Calculated properties

crystal, space group, system, functional, remark, result
L12 YPt3, Pm-3m, -, DFT (r2SCAN), -, average DOS within approximately ±0.2 eV of the Fermi level 0.638 states/eV per atom; ⟨vF⟩ 4.334 10⁵ m/s; directionally averaged bare plasma frequency 5.006 eV; ⟨ρλ⟩ (orientational average) 10.96 10⁻¹⁶ Ω m²
ordered Zr0.5Ti0.5WN2, I-4m2, -, DFT-PBE, -, average DOS within approximately ±0.2 eV of the Fermi level 0.549 states/eV per atom
strontium nickel germanide (SrNi2Ge2), I4/mmm, -, DFT-PBEsol, -, average DOS within approximately ±0.2 eV of the Fermi level 0.633 states/eV per atom; Voigt–Reuss–Hill shear modulus 40.60 GPa; modulus of elasticity (Hill average) 104.3 GPa; c11 168.6 GPa; c12 34.99 GPa; c13 56.10 GPa
Ru-Ni compound RuNi, R-3m, -, DFT-PBE, -, average DOS within approximately ±0.2 eV of the Fermi level 1.290 states/eV per atom; ⟨vF⟩ 3.768 10⁵ m/s; directionally averaged bare plasma frequency 7.583 eV; intraband plasma energy for polarisation parallel to the basal plane 7.977 eV; unscreened plasma frequency along c 6.726 eV; ⟨ρλ⟩ (orientational average) 4.611 10⁻¹⁶ Ω m²
A15 OsNb3, -, -, DFT-PBEsol, -, average DOS within approximately ±0.2 eV of the Fermi level 0.658 states/eV per atom
Sc-Ag compound ScAg4, I4/m, -, DFT (LDA), -, average DOS within approximately ±0.2 eV of the Fermi level 0.330 states/eV per atom
TaNb2, I4/mmm, -, DFT (r2SCAN), -, average DOS within approximately ±0.2 eV of the Fermi level 1.335 states/eV per atom; ⟨vF⟩ 5.053 10⁵ m/s; Voigt–Reuss–Hill shear modulus 43.03 GPa; modulus of elasticity (Hill average) 119.8 GPa; c11 268.1 GPa; c12 138.2 GPa
ordered Sc0.25Ga0.5In0.25N, Cmmm, -, DFT (LDA), -, average DOS within approximately ±0.2 eV of the Fermi level 0.104 states/eV per atom
SrZn5, P6/mmm, -, DFT (r2SCAN), -, average DOS within approximately ±0.2 eV of the Fermi level 0.352 states/eV per atom; directionally averaged bare plasma frequency 6.014 eV; intraband plasma energy for polarisation parallel to the basal plane 5.644 eV; unscreened plasma frequency along c 6.693 eV; ⟨ρλ⟩ (orientational average) 12.50 10⁻¹⁶ Ω m²; ρ0λ within the basal plane 13.36 10⁻¹⁶ Ω m²
ZrC (zirconium carbide), Fm-3m, at the lattice parameters of TaC, DFT (r2SCAN), -, average DOS within approximately ±0.2 eV of the Fermi level 0.122 states/eV per atom; directionally averaged bare plasma frequency 3.447 eV; ⟨ρλ⟩ (orientational average) 29.41 10⁻¹⁶ Ω m²
Pt-Al compound Pt2Al3, P-3m1, biaxially strained by -1.5% in the (0001) plane, vdW-DF-C09, -, average DOS within approximately ±0.2 eV of the Fermi level 0.171 states/eV per atom; strain energy Es 6.488 meV/atom; mean in-plane stress (negative in compression) -4.244 GPa
MoGeSi, I4mm, -, DFT-PBEsol, -, average DOS within approximately ±0.2 eV of the Fermi level 0.123 states/eV per atom; Voigt–Reuss–Hill shear modulus 168.2 GPa; modulus of elasticity (Hill average) 393.5 GPa; c11 379.8 GPa; c12 112.1 GPa; c13 92.67 GPa
CaF2-type Ga2Pt, -, at 2 gigapascals, DFT-PBE, -, average DOS within approximately ±0.2 eV of the Fermi level 0.394 states/eV per atom; ⟨vF⟩ 10.28 10⁵ m/s
NiAl3 (nickel trialuminide), P-6m2, at the lattice parameters of AgAl3, DFT-PBEsol, doubtful, average DOS within approximately ±0.2 eV of the Fermi level 0.594 states/eV per atom; ⟨vF⟩ 5.687 10⁵ m/s
cadmium tin sulfide (CdSnS2), P3m1, at the lattice parameters of CdZnS2, WC, -, average DOS within approximately ±0.2 eV of the Fermi level 0.168 states/eV per atom; ⟨vF⟩ 4.015 10⁵ m/s
Ti2CGe MAX phase, P63/mmc, at 12 GPa, DFT (r2SCAN), -, average DOS within approximately ±0.2 eV of the Fermi level 0.359 states/eV per atom